Task: estimate the DFT-r2SCAN result for BaZn (Pm-3m).
Answer: total magnetic moment per atom 0.00 μB per atom